1. Hf2GeSiO8 in C2/m: SevenNet-0+D3(BJ) (machine-learned potential) formation energy -2.8 eV/atom
2. MgHg3SeTe3 in R3m, No. 160: PBEsol formation energy -0.4 eV/atom
3. W2Nb2Te5Se3 in Pm, No. 6: rVV10 formation energy -0.3 eV/atom
4. Ba3Hf2ZrO9 in P-3m1, No. 164: r2SCAN formation energy -3.6 eV/atom
5. CaCu3Si in I4mm, No. 107: PBEsol formation energy -0.2 eV/atom
6. KNbS3 in Amm2, No. 38: r2SCAN (remark: doubtful: it relaxed to a cell whose proportions differ from the given one's by over 8%) formation energy -1.2 eV/atom
7. In5GaSb6 in P31m, No. 157: PET-MAD-S 1.6 (machine-learned potential) formation energy -0.2 eV/atom
8. HfPt2Se3Te3 in P3m1, No. 156: rev-vdW-DF2 formation energy -0.6 eV/atom